{"formula": "hexagonal GeO2", "case": "aluminum-nitrogen pair (Al_Ge–N_O), charge 0, spin 1, about C1 symmetry, nucleus: Ge with 3 O at 1.73 Å and 1 N at 1.88 Å, 1.88 Å from the atom with the most spin", "xc": "hybrid DFT (HSE06)", "remark": "the isotropic part lacks core polarization", "smallest-magnitude principal value of the ⁷³Ge hyperfine tensor [MHz]": 13.5, "⁷³Ge A-tensor principal component (second largest in magnitude) [MHz]": 13.8, "largest-magnitude principal value of the ⁷³Ge hyperfine tensor [MHz]": 15.2}
{"formula": "diamond-cubic Ge", "sg": "Fd-3m", "case": "vacancy-hydrogen pair (V_Ge–H_i), at the measured lattice, charge -2, spin 1/2, about Cs symmetry, nucleus: Ge with 4 Ge at 2.45 to 2.46 Å, 4.27 Å from the atom with the most spin, mean of 2 alike", "xc": "hybrid DFT (HSE06)", "remark": "probably depends on the cell's size; sensitive to the k-mesh; the isotropic part lacks core polarization", "smallest-magnitude principal value of the ⁷³Ge hyperfine tensor [MHz]": -2.86, "⁷³Ge A-tensor principal component (second largest in magnitude) [MHz]": -2.96, "largest-magnitude principal value of the ⁷³Ge hyperfine tensor [MHz]": -6.55}
{"formula": "bixbyite Y2O3", "case": "germanium-hydrogen pair (Ge_Y–H_i), charge -1, spin 1/2, on the Y site with 6 O at a mean 2.28 Å, about C1 symmetry, nucleus: Ge with 2 O at 1.92 to 1.93 Å, part of the defect and with the most spin", "xc": "hybrid DFT (HSE06)", "remark": "this charge is never the stable one; the isotropic part lacks core polarization", "smallest-magnitude principal value of the ⁷³Ge hyperfine tensor [MHz]": -21.1, "⁷³Ge A-tensor principal component (second largest in magnitude) [MHz]": 69.4, "largest-magnitude principal value of the ⁷³Ge hyperfine tensor [MHz]": 72.3}
{"formula": "baddeleyite (ZrO2)", "case": "germanium-vacancy pair (Ge_Zr–V_O), charge -1, spin 1/2, on the O site with 3 Zr at a mean 2.09 Å, about C1 symmetry, nucleus: Ge with 2 O at 1.88 to 1.93 Å, part of the defect and with the most spin", "xc": "hybrid DFT (HSE06)", "remark": "the isotropic part lacks core polarization", "smallest-magnitude principal value of the ⁷³Ge hyperfine tensor [MHz]": -229, "⁷³Ge A-tensor principal component (second largest in magnitude) [MHz]": -232, "largest-magnitude principal value of the ⁷³Ge hyperfine tensor [MHz]": -300}
{"formula": "C", "sg": "Fd-3m", "case": "germanium–vacancy pair (Ge_C–V_C), charge -1, spin 1/2, about C2h symmetry, nucleus: Ge with 6 C at 2.00 to 2.02 Å, part of the defect, 2.02 Å from the atom with the most spin", "xc": "hybrid DFT (HSE06)", "remark": "the isotropic part lacks core polarization", "smallest-magnitude principal value of the ⁷³Ge hyperfine tensor [MHz]": 48.9, "⁷³Ge A-tensor principal component (second largest in magnitude) [MHz]": 51.2, "largest-magnitude principal value of the ⁷³Ge hyperfine tensor [MHz]": 52.8}
{"formula": "β-Ga2O3", "sg": "C2/m", "case": "iron-germanium pair (Fe_Ga–Ge_Ga), charge +1, spin 5/2, on the Ga site with 4 O at a mean 1.84 Å and the Ga site with 6 O at a mean 2.00 Å, about C1 symmetry, nucleus: Ge with 4 O at 1.75 to 1.77 Å, part of the defect, 3.51 Å from the atom with the most spin", "xc": "hybrid DFT (HSE06)", "remark": "the isotropic part lacks core polarization", "smallest-magnitude principal value of the ⁷³Ge hyperfine tensor [MHz]": -0.23, "⁷³Ge A-tensor principal component (second largest in magnitude) [MHz]": -0.33, "largest-magnitude principal value of the ⁷³Ge hyperfine tensor [MHz]": -0.46}
{"formula": "zinc-blende Si0.5Ge0.5", "sg": "F-43m", "case": "substitutional gold on the silicon site, an ordered alloy, charge +1, spin 1, about C1 symmetry, nucleus: Ge with 3 Si at 2.38 to 2.41 Å and 1 Au at 2.49 Å, 2.49 Å from the atom with the most spin", "xc": "hybrid DFT (HSE06)", "remark": "the ground state is unsure; the isotropic part lacks core polarization", "smallest-magnitude principal value of the ⁷³Ge hyperfine tensor [MHz]": -8.93, "⁷³Ge A-tensor principal component (second largest in magnitude) [MHz]": -9.53, "largest-magnitude principal value of the ⁷³Ge hyperfine tensor [MHz]": -28.3}